DFT results

Within HSE06, TiTaCo2 (P4/mmm) is found to have a density of states within about 0.2 eV of the Fermi level of 0.199 states/eV per atom and a mean Fermi velocity of 6.356 10⁵ m/s.
Within HSEsol, the (010) Pd2Sr2Zn3 surface (C2/m, monoclinic) (10.3 Å thick film) is found to have a density of states within about 0.2 eV of the Fermi level of 0.374 states/eV per atom.
the (010) C6Hf5Ta surface (C2/m, monoclinic) (4.9 Å thick film) was studied in HSE06, where its density of states within about 0.2 eV of the Fermi level equals 0.327 states/eV per atom.
Within r2SCAN+D3(BJ), an atomically thin sheet of ordered Zr0.25Ti0.75Te2 (R-3m, rhombohedral) (1 ML) (remark: doubtful) is found to have a density of states within about 0.2 eV of the Fermi level of 0.291 states/eV per atom.
Within PBEsol, the (110) AgCa3Mg2 surface (P4/mmm, tetragonal) (5.2 Å thick film) is found to have a density of states within about 0.2 eV of the Fermi level of 0.796 states/eV per atom.
Within PBEsol, the (11-20) surface of RuTlTeO6 (P312) (7.9 Å film) is found to have a density of states within about 0.2 eV of the Fermi level of 0.329 states/eV per atom, a spin polarisation near the Fermi level of -34.35 % and a largest spin moment on one atom of 1.089 μB.
Within PBEsol, the (11-20) surface of HfWSi2C4 (P3m1) (8.0 Å film) is found to have a density of states within about 0.2 eV of the Fermi level of 0.171 states/eV per atom.
The (100) surface of WSi2C3 (Imm2) (7.6 Å film) was studied in HSE06, where its density of states within about 0.2 eV of the Fermi level equals 0.198 states/eV per atom.
the (111) H2Ta surface (Fm-3m, cubic) (15.6 Å thick film) was studied in PBEsol, where its density of states within about 0.2 eV of the Fermi level equals 0.365 states/eV per atom.
the (110) HfNiRhSn surface (F-43m, cubic) (6.7 Å thick film) was studied in r²SCAN, where its density of states within about 0.2 eV of the Fermi level equals 0.615 states/eV per atom.
Within LDA, FeGaMnNi (F-43m, cubic) is found to have a density of states within about 0.2 eV of the Fermi level of 0.769 states/eV per atom, a mean Fermi velocity of 1.504 10⁵ m/s, a spin polarisation near the Fermi level of 62.51 % and a largest spin moment on one atom of 2.531 μB.
Within WC, a (11-20) slab of AsAuLa (≈9-Å-thick layer with the outermost Au substituted by Cu, indices in the ordered crystal's lattice basis) is found to have a density of states within about 0.2 eV of the Fermi level of 0.838 states/eV per atom.